First-principles data

Formula, Space group, System, Functional, Remark, Result
4H-SiC, P63mc, "Mg dopant on a Si site next to a P dopant on a C site, 4H polytype, charge +2, spin 3/2, on the quasi-cubic site of C and the quasi-cubic site of Si, about C3v symmetry, nucleus: Si with 4 C at 1.85 to 1.88 Å, 1.85 Å from the atom with the most spin, mean of 6 alike", DD-PBE0 on HSE06 geometries, -, net spin within the atom's Voronoi cell 0.002 electrons
tetragonal Nb4N3, I4/mmm, "Hf diffusion via vacancies, substitutional on the Nb site, paired with V_Nb", optB86b-vdW on r²SCAN geometries, not checked against measurements, binding energy of the solute–vacancy pair (positive values mean binding) 0.08 eV
gaseous MgCp2(OH2)⁺, -, "doublet, cation of: aquabis(cyclopentadienyl)magnesium", ωB97X-D3(BJ), -, highest Hirshfeld spin population on one cyclopentadienyl ligand 0.82; Hirshfeld spin population on the coordinated water 0.01
"diamond(100)-(2×1), with one H on each dimer atom, after adsorbing 15.8 O per nm²", -, "removal of one surface atom as CO2(g), 1.01 nm² surface cell", RPBE//r²SCAN+rVV10, not checked against measurements; an upper bound, "removal energy at the easiest site found, with any ligands taken from the surface 1.12 eV"
Wulff-shaped particle of tetragonal (P42/nmc) HfO2, -, "chemical potential of water -1.5 eV, referenced to the energy of a free H2O molecule at 0 K, from bulk and surface energies alone", r²SCAN+rVV10, this method missed its lab check; rough under about 2 nm, equivalent sphere diameter below which it is more stable than the monoclinic (P21/c) phase (at that phase's density) 0.72 nm
hexagonal HfB2, P6/mmm, Al dopant on a B site, optB86b-vdW on r²SCAN geometries, not checked against measurements; may not be converged with the cell's size, solution energy of Al relative to bulk Al and bulk B 3.80 eV
aniline adsorbed on α-quartz SiO2(10-10) with 7.6 vicinal silanols per nm², -, "coverage 0.76 per nm², intact", r²SCAN+rVV10, this method missed its lab check, adsorption energy (negative if bound) -0.78 eV
diamond cubic Si, Fd-3m, "In on Si's site next to interstitial Ni, charge 0, spin 1/2, about Cs symmetry, nucleus: Si with 3 Si at 2.33 to 2.35 Å, 1 Ni at 2.35 Å and 1 In at 2.68 Å, 2.35 Å from the atom with the most spin, mean of 2 alike", HSE06, -, net spin within the atom's Voronoi cell 0.086 electrons; s-orbital spin population in the atom's PAW sphere 0.001 electrons; local p-channel spin population (PAW-sphere projection) 0.031 electrons
gaseous In(OiPr), -, name: isopropoxoindium, binary-encounter-Bethe (BEB) theory on G0W0 levels//ωB97X-D3(BJ), not checked against measurements, electron ionization (EI) cross-section peak energy 76 eV
amorphous oxide with a metal composition of In:Ga:Zn = 3:1:1, -, "O atom (bonded to 3 In and 1 Zn; 2.55 Å from the defect) at an O vacancy holding one H (charge +1; as H on metal; the missing O was bonded to 2 In and 2 Zn; nearest metals Zn at 1.9 Å, Zn at 1.9 Å, In at 2.1 Å, In at 2.5 Å and Zn at 3.7 Å)", HSE06 on r²SCAN geometries, such values missed their lab check; a learned potential made the glass, C_Q (e²qQ/h) of ¹⁷O 2.00 MHz
cubic RuSi, Pm-3m, "under (112)[11-1] shear, all other stress components relaxed", PBEsol, the same calculation in r2SCAN missed its lab check; in r2SCAN an instability sets in before the peak, ideal shear strength (first maximum of the true stress) 19.7 GPa
cubic NbC, Fm-3m, "Ti diffusion via vacancies, substitutional on the Nb site, paired with V_Nb", optB86b-vdW on r²SCAN geometries, the same calculation in r2SCAN missed its lab check, Q at fixed vacancy concentration 5.15 eV
SiH2Cl2* dissociation to SiHCl2* + H* on the (10-12) face of Si-terminated TaSi2 carrying 3.9 N(CH3)2 per nm², -, surface cell area 1.53 nm², rev-vdW-DF2, "the layer rearranges into a higher form than its reference, and a lower one may exist; getting through the layer probably has a higher barrier", "d_TS(Si-H), breaking bond 2.01 angstrom; ν‡ (magnitude of the imaginary frequency, fixed slab) 149 cm^-1; net adsorbate charge at the transition state from Bader analysis -0.91 e; zero-point vibrational energy correction to the forward reaction barrier -0.09 eV"
rock salt MgO, -, "Mg vacancy, net spin moment: 2 μB for charge 0, 1 μB for charge -1", r²SCAN + one-dimensional multiphonon theory with HSE06 coupling, "less sure for a partly filled level; from an extrapolated curve; near or past the s-wave limit, so it only shows fast capture; such values missed their lab check badly, and real capture can be far faster", σ_p(T = 300 K) for direct multiphonon capture of a hole at a defect of charge -1 3.1e-14 cm²
hexagonal TiB2, P6/mmm, Li in an interstitial position, optB86b-vdW on r²SCAN geometries, not checked against measurements; may not be converged with the cell's size, Li defect formation energy (reference: elemental bulk Li) 6.19 eV
interstitial chlorine in amorphous indium zinc oxide (In:Zn = 2:1), -, average over sites, r²SCAN, a learned potential made the glass; not checked against measurements; a lower hop is often missed; one hop doesn't show how mobile it is, "lowest Cl hopping barrier, q = -1 1.45 eV"